Simulation summary

Calculations on Mg9ZnGa2 (P4/mmm) with DFT (r2SCAN) yield a reflectance at 450 nm of 82 %, a reflectance at 550 nm of 82 %, a reflectance at 633 nm of 85 % and a reflectance at 650 nm of 85 %. With DFT (r2SCAN), we obtain for La3Rh7Ge2 (R-3m) a reflectance at 450 nm of 54 %, a reflectance at 550 nm of 58 %, a reflectance at 633 nm of 63 % and a reflectance at 650 nm of 64 %.